First-principles data

GGA-PBEsol predicts that Ti$_2$Pt$_2$Ni$_2$InAl [P$\bar{4}$m2] (uniaxial strain ε = +0.5% along [001]) (remark: without LO-TO splitting) has a top zone-centre optical mode of 330 cm⁻¹.
PET-OMat-S (machine-learned potential) gives AuSn2 [Pnnm] (+3% biaxial strain in the (010) plane) (remark: doubtful: it relaxed to a cell whose proportions differ from the given one's by over 8%; without LO-TO splitting) a top zone-centre optical mode of 140 cm⁻¹.
HSE predicts that Mn$_3$ZnC [Pm$\bar{3}$m] (+2.4% (110) biaxial strain) (remark: without LO-TO splitting) has a top zone-centre optical mode of 613 cm⁻¹.
r²SCAN predicts that CdIn4P4Se [R3m] (on the lattice of CdGa4P4Se) (remark: without LO-TO splitting) has a top zone-centre optical mode of 414 cm⁻¹.
GGA-PBEsol predicts that ScInAl$_2$N$_4$ [P2/m] (remark: without LO-TO splitting) has a top zone-centre optical mode of 657 cm⁻¹.
PET-OMat-S (machine-learned potential) predicts that Co$_7$Cu [Fm$\bar{3}$m] (remark: without LO-TO splitting) has a top zone-centre optical mode of 276 cm⁻¹.
MACE-MPA-0 (machine-learned potential) gives fluorite-type AuIn$_2$ (+1% biaxial strain parallel to (110), zero out-of-plane strain) (remark: without LO-TO splitting) a top zone-centre optical mode of 104 cm⁻¹.
GGA-PBEsol predicts that Al3P2N [I-4m2] (remark: without LO-TO splitting) has a top zone-centre optical mode of 530 cm⁻¹.
HSEsol predicts that TiZn$_2$Si [P4/mmm] (-2% (001) biaxial strain) (remark: without LO-TO splitting) has a top zone-centre optical mode of 379 cm⁻¹.
LDA predicts that ScAgGa [P-6m2] (remark: without LO-TO splitting) has a top zone-centre optical mode of 224 cm⁻¹.
r²SCAN predicts that BaAuO$_4$ [P$\bar{1}$] (remark: without LO-TO splitting) has a top zone-centre optical mode of 1177 cm⁻¹.
r²SCAN gives TiAu$_4$Ag [C2/m] (remark: without LO-TO splitting) a top zone-centre optical mode of 195 cm⁻¹.
GGA-PBEsol gives magnesium telluride [F$\bar{4}$3m] (remark: without LO-TO splitting) a top zone-centre optical mode of 238 cm⁻¹. In the lab, MgTe (phase not stated) shows a zone-centre TO phonon of 235 cm⁻¹ (300 K, Raman spectroscopy).
GGA-PBEsol predicts that ordered AgCl$_{0.75}$Br$_{0.25}$ [I$\bar{4}$2m] (remark: without LO-TO splitting) has a top zone-centre optical mode of 202 cm⁻¹.
HSE gives Ag$_2$CdGeS$_4$ [I$\bar{4}$] (remark: without LO-TO splitting) a top zone-centre optical mode of 376 cm⁻¹.
r2SCAN+D3(BJ) predicts that C$_2$INO [P$\bar{1}$] (under 4 GPa) (remark: without LO-TO splitting) has a top zone-centre optical mode of 2273 cm⁻¹.